formula & space group & theory & static dielectric constant κ \\
\hline
LiTmO2 & I41/amd & r2SCAN & 20.6 \\